Simulation summary

4H-polytype SiC(0001) with every topmost Si atom bearing one OH, ordered monolayer of the aminosilane C10H17NSi (O-H* + R-SiMe2(NMe2) → O-SiMe2R* + HNMe2, R = phenyl)
functional: BEEF-vdW on rev-vdW-DF2 geometries
remark: not checked against measurements; on the hexagonally stacked one of this polytype's two terraces; a small difference, which magnifies errors
grafting energy per additional molecule between grafting densities of 2.44 and 3.05 nm⁻² (negative = favourable): 1.0 eV

bare ZnO(10-10) in the wurtzite structure, ordered monolayer of the carboxylic acid C8H8O2 (R-COOH → RCOO* + H*, R = benzyl, H* on a surface anion)
functional: optB88-vdW on rev-vdW-DF2 geometries
remark: not checked against measurements; a small difference, which magnifies errors
grafting energy per additional molecule between grafting densities of 2.39 and 2.98 nm⁻² (negative = favourable): -2.2 eV
grafting energy per additional molecule between grafting densities of 2.98 and 3.98 nm⁻² (negative = favourable): -2.2 eV

bare rutile GeO2(110), ordered monolayer of the amine C8H19N (R-NH2 → RNH2*, R = octyl)
functional: optB88-vdW on rev-vdW-DF2 geometries
remark: not checked against measurements; sensitive to the slab's thickness; a small difference, which magnifies errors; at one density or more, not every molecule is bonded to the surface
grafting energy per additional molecule between grafting densities of 3.74 and 4.20 nm⁻² (negative = favourable): -0.8 eV

bare tetragonal SrTiO3(001), TiO2-ended, ordered monolayer of the phosphonic acid C18H39O3P (R-PO(OH)2 → RPO3H* + H*, R = octadecyl, H* on a surface anion)
functional: r²SCAN+rVV10 on rev-vdW-DF2 geometries
remark: not checked against measurements; a small difference, which magnifies errors
grafting energy per additional molecule between grafting densities of 2.20 and 3.30 nm⁻² (negative = favourable): -5.6 eV
grafting energy per additional molecule between grafting densities of 3.30 and 4.95 nm⁻² (negative = favourable): -2.6 eV

clean tantalum (110) surface, ordered monolayer of the amine C8H19N (R-NH2 → RNH2*, R = octyl)
functional: rev-vdW-DF2
remark: not checked against measurements; a small difference, which magnifies errors
grafting energy per additional molecule between grafting densities of 3.72 and 4.35 nm⁻² (negative = favourable): -1.2 eV
grafting energy per additional molecule between grafting densities of 4.35 and 5.21 nm⁻² (negative = favourable): -1.1 eV

clean nickel (111) surface, ordered monolayer of the carboxylic acid C7H5F9O2 (R-COOH → RCOO* + ½ H2, R = 1H,1H,2H,2H-perfluorohexyl)
functional: r²SCAN+rVV10 on rev-vdW-DF2 geometries
remark: not checked against measurements; a small difference, which magnifies errors
grafting energy per additional molecule between grafting densities of 2.40 and 2.75 nm⁻² (negative = favourable): -1.1 eV
grafting energy per additional molecule between grafting densities of 2.75 and 3.21 nm⁻² (negative = favourable): -1.8 eV

bare Co(0001), ordered monolayer of the thiol C18H38S (R-SH → RS* + ½ H2, R = octadecyl)
functional: optB88-vdW on rev-vdW-DF2 geometries
remark: not checked against measurements; a small difference, which magnifies errors
grafting energy per additional molecule between grafting densities of 3.81 and 4.76 nm⁻² (negative = favourable): -3.8 eV
grafting energy per additional molecule between grafting densities of 4.76 and 5.44 nm⁻² (negative = favourable): -3.9 eV

clean iridium (111) surface, ordered monolayer of the alkyne C8H6 (R-C≡CH → RCC* + ½ H2, R = phenyl)
functional: optB88-vdW on rev-vdW-DF2 geometries
remark: not checked against measurements; a thicker slab probably binds a little more strongly; a small difference, which magnifies errors
grafting energy per additional molecule between grafting densities of 3.93 and 4.49 nm⁻² (negative = favourable): -1.2 eV
grafting energy per additional molecule between grafting densities of 4.49 and 5.24 nm⁻² (negative = favourable): -0.8 eV

bare AlN(10-10), ordered monolayer of the sulfonic acid C10H5F17O3S (R-SO3H → RSO3* + H*, R = 1H,1H,2H,2H-perfluorodecyl, H* on a surface anion)
functional: r²SCAN+rVV10 on rev-vdW-DF2 geometries
remark: not checked against measurements; a small difference, which magnifies errors
grafting energy per additional molecule between grafting densities of 2.16 and 2.59 nm⁻² (negative = favourable): -5.9 eV
grafting energy per additional molecule between grafting densities of 2.59 and 3.24 nm⁻² (negative = favourable): -6.3 eV

bare rutile SnO2(110), ordered monolayer of C6H6O (R-OH → RO* + H*, R = phenyl, H* on a surface anion)
functional: r²SCAN+rVV10 on rev-vdW-DF2 geometries
remark: not checked against measurements; sensitive to the slab's thickness; a small difference, which magnifies errors
grafting energy per additional molecule between grafting densities of 2.33 and 3.11 nm⁻² (negative = favourable): -1.4 eV
grafting energy per additional molecule between grafting densities of 3.11 and 4.66 nm⁻² (negative = favourable): -1.1 eV

clean ruthenium (10-10) surface, ordered monolayer of the carboxylic acid C9H18O2 (R-COOH → RCOO* + ½ H2, R = octyl)
functional: BEEF-vdW on rev-vdW-DF2 geometries
remark: not checked against measurements; a small difference, which magnifies errors
grafting energy per additional molecule between grafting densities of 3.49 and 4.36 nm⁻² (negative = favourable): -2.3 eV

bare rutile TiO2(110), ordered monolayer of the carboxylic acid C3H6O2 (R-COOH → RCOO* + H*, R = ethyl, H* on a surface anion)
functional: optB88-vdW on rev-vdW-DF2 geometries
remark: not checked against measurements; sensitive to the slab's thickness; a small difference, which magnifies errors; at one density or more, protons moved, so the layer isn't quite the equation's product
grafting energy per additional molecule between grafting densities of 2.61 and 3.49 nm⁻² (negative = favourable): -1.6 eV